DFT results

The dilute limit of Cu doping in FeCo$_{2}$Si$_{3}$ (iron cobalt silicide) (#19) was studied in r2SCAN, where its Cu solution enthalpy equals 0.52 eV, its enthalpy of solution of Cu at saturation equals 0.56 eV, its ΔV$_{rel}$(Cu) equals 1.7 Å3 and its excess of the dissolution enthalpy at saturation over its element-referenced value equals 0.04 eV. CaPdO$_{2}$ (calcium palladium oxide) (#141) was studied in r²SCANh, where its calculated minimum direct energy gap equals 1.77 eV, its calculated energy gap including spin-orbit interaction equals 1.60 eV, its mass density equals 6.20 g/cc and its formation energy with respect to competing phases equals 51 meV/atom. Li5Ga2C12 (P-3m1) was studied in r²SCAN+rVV10, where its K$_{0}$ equals 107 GPa. Within r2SCAN, Mo$_{6}$Ru$_{3}$PtN$_{2}$ (molybdenum ruthenium platinum nitride) (#187) is found to have a mass density of 11.55 g/cc, a cohesion energy of 5.86 eV atom⁻¹ and an electronic density of states at the Fermi level N(E$_{F}$) of 0.658 per eV per atom. TlAl$_{3}$P$_{4}$S$_{16}$ (#81) was studied in HSE06+D3, where its calculated energy gap equals 2.67 eV. Within r2SCAN, the W$_{3}$Ni$_{2}$CP(110) surface (#227) (spin-restricted) is found to have a surface energy of 2.77 J m⁻². Ca$_{3}$MnN$_{3}$ (calcium manganese nitride) (#63) was studied in r2SCAN, where its shear modulus μ equals 56 GPa and its Young's modulus equals 141 GPa. LiAlSi$_{2}$P$_{4}$ (#82) was studied in HSE06, where its calculated energy gap equals 1.94 eV. Within r²SCAN+rVV10, the ordered CdTe$_{0.25}$Se$_{0.75}$(100) surface (#25) is found to have a surface energy of 0.44 J m⁻². A (11$\bar{2}$0) slab of Zn$_{23}$TiSe$_{24}$ (zinc titanium selenide) (#156) was studied in the study of adsorption in HSE06 (starting from r²SCAN+rVV10's structures), where its ΔE$_{ads}$(CH$_{3}$) at the HSE06 level equals 0.15 eV. Within r2SCAN, ordered CuSe$_{0.5}$S$_{0.5}$ (#156) is found to have a mass density of 5.45 g/cc, a cohesion energy of 3.54 eV atom⁻¹ and an electronic density of states at the Fermi level N(E$_{F}$) of 0.309 per eV per atom. Within r²SCAN+rVV10, Zr$_{3}$Se$_{2}$ (zirconium selenide) (#139) is found to have a mass density of 6.62 g/cc, a formation energy with respect to competing phases of 65 meV/atom, a cohesion energy of 5.90 eV atom⁻¹ and an electronic density of states at the Fermi level N(E$_{F}$) of 0.33 per eV per atom. The neutral oxygen vacancy (V$_{O}$) in LiY$_{2}$AsO$_{6}$ (#14) (O-rich) was studied in r2SCAN, where its defect formation enthalpy ΔH$_{f}$ equals 4.58 eV. Pt$_{3}$BiSb$_{2}$ (platinum bismuth antimonide) (#63) was studied in PBEsol, where its mass density equals 13.50 g/cc and its electronic density of states at the Fermi level N(E$_{F}$) equals 0.45 per eV per atom. Within r²SCAN+D4, H2BPO5 (P1) is found to have a K$_{0}$ of 35 GPa. Within r2SCAN, the Pd-Bi compound Pd$_{2}$Bi$_{3}$ (#194) is found to have an average volume per atom of 24.8 A^3/atom.